Simulation summary

W(110), with half a layer of O in threefold hollows (2×1), reaction C4H9S* → C4H8 + S* + H* at a full inhibitor layer of butanethiol (bound by BuSH → C4H9S* + ½ H2; 5.3 per nm²), 1.70 nm² cell | r2SCAN+rVV10 (remark: this method missed its lab check on layers' densities and losses; a higher saddle may lie on the way) | activation barrier: 1.83 eV
TiN (100), bare, Mo(CO)6 adsorbed on a full inhibitor layer of CF3COOH (bound by CF3COOH → C2O2F3* + ½ H2; 5.6 per nm²), less one molecule per cell,, 1.78 nm² cell | rev-vdW-DF2//r2SCAN+rVV10 (remark: not checked against measurements) | molecular ΔE_ads (negative for binding): -0.55 eV
hydroxylated monoclinic HfO2(-111), with 2.3 terminal OH and 2.3 bridging OH per nm², reaction MoCl5 → MoCl4* + Cl*, 1.31 nm² cell | r2SCAN+rVV10 (remark: this method missed its lab check on barriers; a higher saddle may lie on the way; an unconfirmed saddle; includes a rearrangement of the surface; other bonds change too; the saddle covers only part of the step; the saddle may be that of another motion) | transition-state energy relative to the adsorbed state: 0.25 eV
bare Ru(0001), RuO4 adsorbed on a full inhibitor layer of 1-octanethiol (bound by OctSH → C8H17S* + ½ H2; 5.7 per nm²), less one molecule per cell,, 1.57 nm² cell, gas at 10 Pa | transition-state theory on optB88-vdW//r2SCAN+rVV10 (remark: not checked against measurements; its electronic state is in doubt; the reference layer relaxed to a lower form; with estimated vibrations) | log10 θ_mol,eq (fractional, non-reactive) at 250 °C: 0.0
a-SiO2 (4.1 OH/nm²), reaction Mo(MeCp)(CO)2(NO) → Mo(MeCp)(CO)(NO)* + CO (Mo(MeCp)(CO)2(NO) = dicarbonyl(methylcyclopentadienyl)(nitrosyl)molybdenum) at a full inhibitor layer of bis(dimethylamino)dimethylsilane (bound by SiMe2(NMe2)2 + H* → SiC4H12N* + C2H7N; 2.1 per nm²), less one molecule per cell,, 1.45 nm² cell | r2SCAN+rVV10 (remark: one patch of a glass that a learned potential made; the reference layer relaxed to a lower form; the slab has a lower form) | Bader charge of the reacting O atom at the transition state: -1.67 e | Bader charge of the reacting Mo atom at the transition state: 1.48 e | Bader charge of the reacting C atom at the transition state: 1.11 e
Cu(111) (clean surface), reaction [C4H9S]* + TiBr4 → Br* + [C4H9S]TiBr3 at a full inhibitor layer of butanethiol (bound by BuSH → C4H9S* + ½ H2; 6.1 per nm²), 1.48 nm² cell, gas at 10 Pa | transition-state theory on rev-vdW-DF2//r2SCAN+rVV10 (remark: not checked against measurements; an inhibitor lifts off the surface, over an unknown barrier; from a constrained structure, not a true saddle; includes a rearrangement of the surface; the final products' energy is unknown; the top may be a constrained point on the way into the layer; with estimated vibrations) | log10 of the net rate per site in s⁻¹ at 250 °C, for this reaction in the absence of competing ones: -28.2 | log10 of the net rate per site in s⁻¹ at 400 °C, for this reaction in the absence of competing ones: -22.0 | log10 of the net rate per site in s⁻¹ at 550 °C, for this reaction in the absence of competing ones: -18.0